DFT results

When an unsupported (111) film with a thickness of 1.85 nm, made of AlTi [P4/mmm] (8 atomic monolayers, 4-atom cell indexing) is calculated with RPBE on rescaled r2SCAN geometries (remark: not checked against measurements), the energy ΔE above the bulk crystalline phase (T = 0 K) is 0.171 eV/atom and the excess energy normalized by the nominal surface area at 0 K is 1.54 J/m^2.

We ran RPBE on rescaled r2SCAN geometries on a freestanding NW (wire axis ∥ [2-1-10], D = 0.59 nm) of TaSi2 [P6222] (Ta3Si6 per period, 9 atoms in total) (remark: not checked against measurements; partly reconstructed from the ideal cut) and found that its energy ΔE above the bulk crystalline phase (T = 0 K) is 1.160 eV/atom and its excess energy normalized by the nominal surface area at 0 K is 1.86 J/m^2.

When a free-standing 0.43 nm diameter [001] nanowire of TiSi2 [Fddd] (with a the shortest axis and c the longest, 9 atoms per repeat, as Ti3Si6) is calculated with PBEsol on rescaled r2SCAN geometries (remark: not checked against measurements; partly reconstructed from the ideal cut), the energy ΔE above the bulk crystalline phase (T = 0 K) is 1.685 eV/atom and the excess energy normalized by the nominal surface area at 0 K is 2.11 J/m^2.